Simulation summary

- GaAl6P7 (Cm), -3% biaxial strain in the (010) plane: DFT-PBEsol hole mass (harmonic mean over directions) 0.346 m_e, energy relative to the unstrained cell 20.37 meV/atom, mean in-plane stress, positive in tension -5.356 GPa
- K2Sn2Se5 (C2/c), external pressure of 3 GPa: DFT (LDA) hole mass (harmonic mean over directions) 0.718 m_e